DFT results

Crystal & Space group & Theory & Formation energy [eV per atom] \\
\hline
BaFeSi4O10 & P4/nmm & r²SCAN+U & -2.98 \\